DFT results

AlGaS2Se in Cm, No. 8 (under biaxial strain of +1% in the (100) plane) was studied in rVV10, where its strain-induced change in total energy equals 1.280 meV/atom and its average in-plane stress (tensile positive) equals 0.863 GPa.
Within PET-OMAD-S (machine-learned potential), Zn3Hg2SSe4 in R3m, No. 160 (under biaxial strain of +3.6% in the (11-20) plane) is found to have a strain-induced change in total energy of 19.29 meV/atom and an average in-plane stress (tensile positive) of 3.482 GPa.
ZrTe in P-6m2 (+1.5% uniaxial strain along [11-20]) was studied in CHGNet 0.3.0 (machine-learned potential) (remark: doubtful: it relaxed to a cell whose proportions differ from the given one's by over 8%), where its strain-induced change in total energy equals 0.994 meV/atom and its uniaxial stress (tension positive) equals 0.807 GPa.
cubic potassium tantalate (-2.4% strain applied along the [001] axis) was studied in DFT-r2SCAN, where its strain-induced change in total energy equals 10.87 meV/atom and its uniaxial stress (tension positive) equals -11.83 GPa.
2H-tungsten diselenide (+1.2% shear, axes [11-20] and [1-100]) was studied in r²SCAN+D3(BJ), where its strain-induced change in total energy equals 0.748 meV/atom and its τ_shear equals 0.971 GPa.
Within MACE-MPA-0 (machine-learned potential), 2H delafossite CuYO2 (under biaxial strain of +0.5% in the (0001) plane) is found to have a strain-induced change in total energy of 0.455 meV/atom and an average in-plane stress (tensile positive) of 0.920 GPa.
Within PET-OMAD-S+D3(BJ) (machine-learned potential), tetragonal scheelite bismuth vanadate in I4_1/a, No. 88 (under biaxial strain of +1.5% in the (110) plane) is found to have a strain-induced change in total energy of 3.619 meV/atom and an average in-plane stress (tensile positive) of 3.091 GPa.
Within DFT-r2SCAN, BaGeAs2O8 in C2/m, No. 12 (under biaxial strain of +1% in the (001) plane) is found to have a strain-induced change in total energy of 1.683 meV/atom and an average in-plane stress (tensile positive) of 1.897 GPa.
anatase-type zirconia (under biaxial strain of +1.2% in the (110) plane) was studied in rigid-ion Morse (force field), where its strain-induced change in total energy equals 2.654 meV/atom and its average in-plane stress (tensile positive) equals 2.477 GPa.
Cd2MgSeSTe in Cm, No. 8 (under biaxial strain of +1% in the (001) plane) was studied in DFT-PBEsol, where its strain-induced change in total energy equals 0.976 meV/atom and its average in-plane stress (tensile positive) equals 0.547 GPa.
K3InBr4 in I4/mmm (+2.4% biaxial strain in the (001) plane) was studied in DFT-PBEsol, where its strain-induced change in total energy equals 4.902 meV/atom and its average in-plane stress (tensile positive) equals 0.871 GPa.
NaKCsSb in P-3m1, No. 164 (-1.5% strain applied along the [11-20] axis) was studied in DFT (LDA), where its strain-induced change in total energy equals 0.770 meV/atom and its uniaxial stress (tension positive) equals -0.435 GPa.
Within DFT-PBEsol, chalcopyrite silver indium sulfide (+2% strain along the [100] axis, no transverse cell relaxation) is found to have a strain-induced change in total energy of 2.214 meV/atom and a uniaxial stress (tension positive) of 1.473 GPa.
Hg2Zn3Se4Te in R3m (+0.5% biaxial strain in the (0001) plane) was studied in SevenNet-l3i5+D3(BJ) (machine-learned potential), where its strain-induced change in total energy equals 0.357 meV/atom and its average in-plane stress (tensile positive) equals 0.427 GPa.
Ca3SrS4 in P4/mmm, No. 123 (+0.75% strain applied along the [110] axis) was studied in BEEF-vdW, where its strain-induced change in total energy equals 0.397 meV/atom and its uniaxial stress (tension positive) equals 0.761 GPa.
LT-PtTiGe (+1.5% strain applied along the [110] axis) was studied in WC, where its strain-induced change in total energy equals 1.997 meV/atom and its uniaxial stress (tension positive) equals 2.684 GPa.
Al2SiS in I-42d, No. 122 (-2% strain applied along the [100] axis) was studied in DFT-r2SCAN, where its strain-induced change in total energy equals 1.704 meV/atom and its uniaxial stress (tension positive) equals -1.216 GPa.
Within PET-MAD-S 1.6+D3(BJ) (machine-learned potential), BiScSb2Se2Te4 in Pm, No. 6 (under biaxial strain of +0.5% in the (010) plane) is found to have a strain-induced change in total energy of 0.268 meV/atom and an average in-plane stress (tensile positive) of 0.260 GPa.
Ge3O4 in P2_1/c, No. 14 (+1.5% strain applied along the [001] axis) was studied in r²SCAN+rVV10, where its strain-induced change in total energy equals 1.259 meV/atom and its uniaxial stress (tension positive) equals 2.206 GPa.
SnTlScBr6 in P312, No. 149 (+1.5% strain applied along the [1-100] axis) was studied in SevenNet-l3i5 (machine-learned potential), where its strain-induced change in total energy equals 0.232 meV/atom and its uniaxial stress (tension positive) equals 0.129 GPa.
Ti6O in P-31m, No. 162 (+2.4% strain applied along the [0001] axis) was studied in PET-OMat-S (machine-learned potential), where its strain-induced change in total energy equals 4.951 meV/atom and its uniaxial stress (tension positive) equals 4.321 GPa.
Within Stillinger-Weber (force field), Zn2HgSeTe2 in Imm2, No. 44 (+1% strain along the [010] axis, no transverse cell relaxation) is found to have a strain-induced change in total energy of 0.721 meV/atom and a uniaxial stress (tension positive) of 0.826 GPa.
Within DFT-r2SCAN, pyrite-type PbO2 in Pa-3 (+1.5% shear strain between [110] and [001]) is found to have a strain-induced change in total energy of 0.670 meV/atom and a τ_shear of 1.116 GPa.
3R-molybdenum diselenide (-2% strain applied along the [11-20] axis) was studied in DFT (LDA), where its strain-induced change in total energy equals 4.578 meV/atom and its uniaxial stress (tension positive) equals -3.819 GPa.
Within DFT-r2SCAN, B1 magnesium selenide (+4.5% biaxial strain parallel to (110), zero out-of-plane strain) is found to have a strain-induced change in total energy of 38.14 meV/atom and an average in-plane stress (tensile positive) of 6.085 GPa.
Ti2CSi in P63/mmc (+0.5% biaxial strain in the (0001) plane) was studied in optB86b-vdW, where its strain-induced change in total energy equals 0.604 meV/atom and its average in-plane stress (tensile positive) equals 1.582 GPa.
Within DFT-r2SCAN, GaAl2N3 in P-3m1 (+3.6% shear strain between [0001] and [1-100]) is found to have a strain-induced change in total energy of 6.130 meV/atom and a τ_shear of 6.312 GPa.
Within DFT-r2SCAN, K2SrSnTe4 in I-42m (+1.5% uniaxial strain along [100]) is found to have a strain-induced change in total energy of 0.714 meV/atom and a uniaxial stress (tension positive) of 0.401 GPa.
In4SeS3 in Cm, No. 8 (under biaxial strain of +0.5% in the (100) plane) was studied in r²SCAN+D3(BJ), where its strain-induced change in total energy equals 0.393 meV/atom and its average in-plane stress (tensile positive) equals 0.457 GPa.
Within DFT-r2SCAN, SnSi2Ge3 in I-4m2, No. 119 (+2% strain applied along the [001] axis) is found to have a strain-induced change in total energy of 2.858 meV/atom and a uniaxial stress (tension positive) of 2.057 GPa.
SnAuAg4 in C2, No. 5 (-2.4% strain applied along the [001] axis) was studied in BEEF-vdW (remark: doubtful), where its strain-induced change in total energy equals 2.567 meV/atom.
Within PET-MAD-S 1.6+D3(BJ) (machine-learned potential), cubic indium nitride (+1.2% strain applied along the [111] axis) is found to have a strain-induced change in total energy of 1.364 meV/atom and a uniaxial stress (tension positive) of 2.456 GPa.